Calculated properties

Ga5InN6 (space group P-3m1, No. 164) was studied in PET-OMAD-S (machine-learned potential), where its average volume per atom equals 9.9 A^3/atom.